InSnNb2S4 in P-3m1; r2SCAN+rVV10; E_form: -0.98 eV per atom